Simulation summary

According to r2SCAN meta-GGA, tetragonal Ta₃WMo₂ [P4/mmm] has a volume-normalized absorption cross section of a small nanosphere in water (400–700 nm) of 14 μm²/μm³ and a volume-normalized absorption cross section of a small nanosphere in water (700–1350 nm) of 4.2 μm²/μm³. At the r2SCAN+rVV10 level, triclinic C₉H₁₀NO₉Sm [P1̄] shows a stiffness matrix element C44 of 17.1 GPa, a stiffness matrix element C55 of 10.7 GPa, a stiffness matrix element C66 of 16.5 GPa, a stiffness matrix element C14 of -1.6 GPa, a stiffness matrix element C15 of 4.0 GPa and a stiffness matrix element C16 of -3.1 GPa. At the r2SCAN+rVV10 level, triclinic C₂H₇CeO₈S [P1̄] shows a band gap pressure coefficient of -4.0 meV/GPa, a calculated band gap volume deformation potential of 0.18 eV, a calculated dE_g^dir/d ln V of 0.12 eV, a d ln M/d ln V of 0.02 and an incompressibility K of 46.0 GPa. At the r2SCAN meta-GGA level, rhombohedral La₆CoZnIn₂ [R3̄] shows a mean Bader basin volume V_Bader of La of 28.3 Å³, a mean Bader basin volume V_Bader of Co of 22.7 Å³, a mean Bader basin volume V_Bader of Zn of 29.0 Å³ and a mean Bader basin volume V_Bader of In of 34.9 Å³. At the r2SCAN+rVV10 level, orthorhombic ordered Sr₀.₂₅Ca₀.₇₅Te [Cmmm] shows an electron effective mass me* along the b direction of 0.36 m_0, a me* along a of 0.38 m_0 and a c-axis electron effective mass of 0.38 m_0. According to r2SCAN with spin–orbit coupling, trigonal Ce(HPO₃)₂ [P3̄m1] has a VB spin splitting of 0.00 meV, a spin-splitting parameter α of the valence band of 0.00 eV Å, a spin splitting of the conduction band of 0.00 meV and a coefficient α of the linear-in-k spin splitting in the conduction band of 0.00 eV Å. At the r2SCAN meta-GGA level, NaCl-type dysprosium monoselenide (remark: metallic, and in good metals electrons carry most of the heat) shows a Pugh ratio (K/G) of 2.51, a speed of longitudinal sound waves of 4.01 km/s, a speed of sound (transverse waves) of 2.05 km/s, an average sound velocity of 2.29 km/s, a ΘD of 238 K and an amorphous limit of the lattice thermal conductivity of 0.55 W/(m·K). At the r2SCAN+rVV10 level, orthorhombic BaNiSb₂ [Cmcm] shows a bare conduction-electron plasma energy Ep of 3.09 eV, a minimum unscreened ħω_p over polarizations of 2.10 eV, a lowest-energy plasmon of 12.77 eV, a −Re(ε)/Im(ε) at a wavelength of 633 nm of 0.17, a total solar absorptance of an opaque surface of 47 % and a daylight transmittance of a 10 nm film of 36 %. According to r2SCAN meta-GGA, tetragonal Zn₇Al [I4/mmm] has an intensity reflection coefficient at 450 nm of 72 %, an intensity reflection coefficient at 550 nm of 90 %, an intensity reflection coefficient at 633 nm of 96 % and an intensity reflection coefficient at 650 nm of 96 %. According to r2SCAN meta-GGA, monoclinic Ca₂PtZn [P2₁/m] has a shear modulus μ of 21.9 GPa, a tensile modulus of 57.2 GPa, a Poisson's coefficient ν of 0.31, a D_calc of 5.81 g/cc, an incompressibility K of 48.3 GPa and an AU of 0.23. At the r2SCAN+rVV10 level, C20H18Br2O4 [P-1] shows a mean Bader effective charge QB of C of 0.18 e, a mean Bader effective charge QB of H of 0.08 e, a mean Bader effective charge QB of O of -1.19 e and a mean Bader effective charge QB of Br of -0.18 e. At the r2SCAN+rVV10 level, orthorhombic YAuTe₂ [Ima2] shows a stiffness matrix element C44 of 17.8 GPa, a stiffness matrix element C55 of 22.0 GPa and a stiffness matrix element C66 of 53.3 GPa.